DFT results

| crystal | space group | system | functional | remark | result |
|---|---|---|---|---|---|
| Zr5Ni2Pt3In3Sb2 | C2, monoclinic | point defect v_In^{0} | r²SCAN | - | change of the net moment by a vacancy 0.00 μB |
| SrNb2O6 | P-31m, trigonal | - | r²SCAN | - | bulk modulus 102 GPa |
| CoPt2 | P6_3mc, hexagonal | - | PBEsol | - | mean surface energy of the equilibrium shape 1.78 J/m²; share of the equilibrium shape on its main form of face 38 %; flatness of the equilibrium shape 1.47; elongation of the equilibrium shape 1; sphericity of the equilibrium shape 0.88; formation energy of a 5 nm particle 0.175 eV per atom |
| ordered Sn0.75Ge0.25Se | Pmc2_1, orthorhombic | treated as non-magnetic | r2SCAN+rVV10 | - | density 5.86 g/cm³; cohesive energy 3.54 eV/atom |
| La6Sn2C | Fm-3m, cubic | - | r²SCAN | - | largest atomic moment 0.09 μB; magnetisation 0.00 T; size of the spin polarisation at Fermi level 0.00 % |
| TiRu2OsAl2 | P-3m1 | (11-20) surface | r²SCAN | on (11−20), with the saddle 0.63 eV below the gas | barrier to splitting gaseous N2 in r2SCAN 0.00 eV |
| Ca4Ni3O10 | P21/c | - | HSE06 | - | theoretical least direct gap 2.31 eV |
| Sr3GeO | P63/mmc | (10-11) surface | r²SCAN | may be polar | surface energy 0.65 J/m² |